formula & symmetry & system & method & remark & substitution energy [eV] \\
\hline
hexagonal YIr₃B₂ & No. 191 & S substitutional on B (SB), 1 in 12 & vdW-DF-C09 & doubtful: it includes the strain energy of another functional's geometry & 1.06 \\